Calculated properties

nitrogen incorporated in place of oxygen in an amorphous In-Zn-O network (In-to-Zn ratio of 1 to 3), Fermi level at the conduction band edge, reference states ½N$_2$ and ½O$_2$, oxygen site with original nearest neighbors Zn (2.02 Å) and In (2.11, 2.11, 2.45 Å)
functional: hybrid DFT (HSE06)
remark: a learned potential made the glass; not checked against measurements, and a related check on crystals missed; one site in one model
defect formation energy, q = +1: 5.21 eV
defect formation energy, q = -1: 4.18 eV

nitrogen substituting for oxygen in amorphous indium gallium zinc oxide (In:Ga:Zn = 3:2:1), O site, original bond lengths Ga–O 1.91 Å, In–O 2.17 and 2.21 Å, Zn–O 2.24 Å, E$_F$ at the CBM, referenced to ½N$_2$ and ½O$_2$
functional: HSE06 (relaxed in HSE06)
remark: a learned potential made the glass; not checked against measurements, and a related check on crystals missed; one site in one model
defect formation energy, q = +1: 5.80 eV
defect formation energy, q = 0: 4.73 eV
defect formation energy, q = -1: 3.78 eV